Q: What does r2SCAN+SOC give for a neutral Ti-site vacancy (V_Ti) (6-fold site) in Te3Ti2 (R-3, No. 148) (30-atom supercell, Te-rich conditions) (remark: doubtful: it includes the strain energy of another functional's geometry)?
A: The defect formation energy is -0.55 eV.

Task: estimate the SOGGA result for the (11-20) surface of CsScS2 (P63/mmc) (9.6 Å film) (remark: doubtful: it includes the strain energy of another functional's geometry).
Answer: surface energy γ 0.48 J/m²

Task: estimate the r²SCAN result for Cu2MgSe3SiTe (010) (Cm, No. 8) (16.3-Å-thick slab).
Answer: calculated bandgap energy 1.72 eV

Task: estimate the r2SCAN+D3(BJ)-ATM result for K substituting for Sr (K_Sr) (8-fold site) in O5SiSr3 (I4/mcm, No. 140) (on 1 of 12 sublattice sites) (remark: doubtful: the moment doesn't fit the electron count, so bands are partly filled on this k-mesh).
Answer: total spin magnetic moment of the cell 0.766 μ_B and highest spin moment of any atom 0.345 μ_B

Task: estimate the r²SCAN result for neutral interstitial O (O_i) in BaPdSr3 (Pm-3m, No. 221) (35-atom supercell, referenced to the pure elements).
Answer: defect formation energy -5.11 eV

Q: What does r²SCAN give for F6MnPt (10-10) (R-3, No. 148) (6.0-Å-thick slab) (remark: not the ground state)?
A: The highest spin moment of any atom is 4.061 μ_B.

Task: estimate the HSE result for LiRhSe2 (10-10) (P-3m1, No. 164) (9.8-Å-thick slab).
Answer: ionization energy 5.68 eV

Task: estimate the HSE result for F6PdRb (11-20) (R-3m, No. 166) (11.6-Å-thick slab).
Answer: workfunction 9.96 eV

Q: What does r²SCAN give for the (11-20) surface of SrRh2Zn (R-3m) (10.9 Å film)?
A: The mean density of states in a window of roughly ±0.2 eV centred on EF is 0.829 states/eV per atom.

Task: estimate the SevenNet-l3i5+D3(BJ) (machine-learned potential) result for BaIPb (R-3m, No. 166) (remark: without LO-TO splitting).
Answer: highest Γ-point phonon frequency 102 cm^-1

Q: What does rSCAN give for a neutral N vacancy (next to 6 Zr) in Zr2VCN2 (P3m1) (24-atom cell) (remark: doubtful)?
A: The spin polarization P close to the Fermi level is 13.38 %, the total spin magnetic moment of the cell is 0.160 μ_B and the highest spin moment of any atom is 1.564 μ_B.

Q: What does GAM give for Sb substituting for S (Sb_S) (site 3 of 3) in MoS3Te5W3 (P1, No. 1) (on 1 of 6 sublattice sites)?
A: The calculated occupied-unoccupied gap is 0.000 eV.

Q: What does DFT-LDA give for AlAs2Ga2P (Imm2, No. 44)?
A: The effective mass of electrons is 0.08 m_e.

Q: What does r2SCAN+D3(BJ)-ATM give for a neutral Mg vacancy in Mg2CdZn2O5 (C2) (30-atom cell, from the pure elements)?
A: The defect formation energy is 9.02 eV.

Q: What does r²SCAN give for a neutral Sn vacancy (4-fold site) in Sn2In3AuS8 (R3m) (28-atom cell)?
A: The mean outward displacement of first-shell atoms from the defect site is -0.024 Å and the maximum host-atom displacement Δr_max is 0.314 Å.

Task: estimate the HSE06@PBE result for AgI6Li5 (P31m, No. 157).
Answer: calculated bandgap energy 4.63 eV

Task: estimate the GGA-PBEsol result for Ag2Au9Sn (P4/mmm, No. 123).
Answer: mean density of states in a window of roughly ±0.4 eV centred on EF 0.342 states/eV per atom

Q: What does optB88-vdW give for Au2CuPd2 (110) (C2/m, No. 12) (3.5-Å-thick slab)?
A: The workfunction is 4.76 eV.

Task: estimate the HSE result for AgCs2F5 (P4/mmm, No. 123) (remark: doubtful: the cells may be in different spin or electronic states, so their differences needn't come from the stated change).
Answer: calculated widest band gap in the vicinity of the Fermi level 3.271 eV and calculated occupied-unoccupied gap 1.739 eV

Task: estimate the PET-OMat-S (machine-learned potential) result for Cu8In (100) (I4/mmm, No. 139) (15.5-Å-thick slab).
Answer: surface energy γ 1.51 J/m²

Q: What does r²SCAN give for Ag2In3Sn2 (C2/m, No. 12)?
A: The unit cell dimension a is 5.629 Å, the b is 3.249 Å, the c-axis lattice parameter is 18.43 Å, the mass per unit volume is 7.917 g/cm³, the mean NN distance is 3.063 Å and the angle between the a and c axes of the conventional cell is 96.94 °.

Task: estimate the r2SCAN+D3(BJ) result for Ga substituting for Sn (Ga_Sn) (site 3 of 3) in NbS7SeSn3 (P3m1, No. 156) (on 1 of 9 sublattice sites).
Answer: ΔE_sub 0.72 eV

Q: What does GGA-PBEsol give for C2Hf2Ti (001) (C2/m, No. 12) (11.7-Å-thick slab)?
A: The mean density of states in a window of roughly ±0.2 eV centred on EF is 0.491 states/eV per atom.

Task: estimate the vdW-DF2 result for La6Sb2AsBr6 (P-31m).
Answer: mean density of states in a window of roughly ±0.4 eV centred on EF 0.487 states/eV per atom